First-principles data

- Pb2Sn2SeTe3 (R3m, rhombohedral): hybrid DFT (HSE06) calculated largest eigenvalue gap in the neighborhood of the Fermi level 0.711 eV, calculated occupied-unoccupied gap 0.711 eV
- Nb6CN2 (P-31m), (10-10) surface, 4.6 Å film: r2SCAN+SOC calculated band gap 0.0 eV
- SmTl3 (Pm-3m, cubic), (111) face, film 5.5 angstroms in thickness: DFT (r2SCAN) D(E) averaged from about 0.2 eV below to about 0.2 eV above EF 1.784 states/eV per atom, spin polarization around the Fermi energy 69.12 %, largest atomic spin magnetic moment 5.823 μ_B
- InHBr (C2/m, monoclinic): DFT-PBEsol average volume per atom 29 A^3/atom
- SrCa5Ir2O12 (P1, triclinic): DFT (r2SCAN) average volume per atom 14 A^3/atom
- CsFeI2Br (C2/m, monoclinic): DFT (r2SCAN) average volume per atom 43 A^3/atom
- Ni (Fm-3m, cubic), (311) face, film 11.5 angstroms in thickness: DFT (r2SCAN) D(E) averaged from about 0.2 eV below to about 0.2 eV above EF 1.172 states/eV per atom, spin polarization around the Fermi energy -76.66 %, largest atomic spin magnetic moment 0.862 μ_B
- YB2C (Pbam): MS-PBEl (remark: doubtful: it includes the strain energy of another functional's geometry) formation energy -0.6 eV/atom
- ZrF4 (I4_1/amd, tetragonal), Sb-on-Zr substitution (Sb(Zr)), sublattice concentration 1/8: PET-OMat-S (machine-learned potential) substitution energy E_sub 8.2 eV
- Mg4AgIn5 (P4/mmm, tetragonal), (110) face, film 9.1 angstroms in thickness: PET-MAD-S 1.6 (machine-learned potential) surface formation energy 0.6 J/m²
- Rh2CoSe6 (C2/m, monoclinic), (110) face, film 3.6 angstroms in thickness: DFT-PBEsol electron work function 4.9 eV
- C14 Laves phase ScRe2: DFT-PBEsol crystal density 13.70 g/cm^3, mean NN distance 2.723 Å, cell length a 5.240 Å, lattice parameter c 8.511 Å, average distance between each Sc atom and its closest neighbour 3.037 Å; vs expt.: a = 5.264, c = 8.584 Å (MgZn2 type (C14))
- Al5PAsSb3 (Imm2, orthorhombic), (010) face, film 8.4 angstroms in thickness: hybrid DFT (HSE06) calculated band gap 1.2 eV
- CaZn2GaAl (Imm2, orthorhombic), (100) face, film 8.1 angstroms in thickness: MACE-MPA-0 (machine-learned potential) surface formation energy 0.9 J/m²
- SbS (P-3m1, trigonal), neutral Sb on the S site (Sb(S)) (site 3 of 3), supercell of 36 atoms: r2SCANh (remark: doubtful) calculated occupied-unoccupied gap 0.000 eV, total magnetic moment per cell 0.499 μ_B, largest atomic spin magnetic moment 0.055 μ_B
- Sn2WMoS8 (P-6m2, hexagonal), Cl-on-S substitution (Cl(S)) (site 2 of 4), 12.5% Cl substitution: M08-HX (remark: doubtful: a hybrid seldom loses a moment, so this one has probably kept a false state from its start) calculated largest eigenvalue gap in the neighborhood of the Fermi level 0.261 eV, calculated occupied-unoccupied gap 0.000 eV, total magnetic moment per cell 0.120 μ_B, largest atomic spin magnetic moment 0.124 μ_B